Simulation summary

| compound | space group | functional | mean interatomic distance between germanium and its 7 nearest neighbouring atoms [angstrom] | mean interatomic distance between silicon and its 7 nearest neighbouring atoms [angstrom] |
|---|---|---|---|---|
| Pt6Si3Ge | No. 12 | PBEsol | 2.610 | 2.514 |